Calculations on rhombohedral Al2 As1 P1 in R3m (+1.5% uniaxial strain along [11-20], other dimensions held) with PBE yield a softest optical mode frequency at q = 0 (negative if unstable) of 90.84 cm^-1.

With optB88-vdW, we obtain for monoclinic molybdenum diarsenide in C2/m (started as C2/m) (remark: doubtful: it includes the strain energy of another functional's geometry) an enthalpy of formation of -0.19 eV/atom.

With PBEsol, we obtain for tetragonal Ge2 O6 Sn1 Ti1 in P4/mmm an atomic volume of 12.1 Å3/atom.

With PBE, we obtain for trigonal Ga1 Ge2 Sb1 Te5 in P3m1 (-3% biaxial strain in the (0001) plane) (remark: doubtful) a density of electronic states g(E) within roughly 0.2 eV on either side of the Fermi level of 0.353 states/eV per atom.

With GW (G0W0 from LDA), we obtain for tetragonal Al1 In1 Sb2 in P-4m2 (at 2 GPa) a theoretical Eg (direct) of 1.574 eV.

Calculations on LiCo3C in Pm-3m (no spin) with PBEsol yield an atomic volume of 9.9 Å3/atom.

Calculations on monoclinic cadmium metastannate in C2/m (-3% biaxial strain in the (001) plane) with PBE yield an average electron effective mass of 0.16 m_0.

Calculations on hexagonal Ga2 I1 N1 in P-6m2 with LDA yield a density of electronic states g(E) within roughly 0.2 eV on either side of the Fermi level of 0.159 states/eV per atom.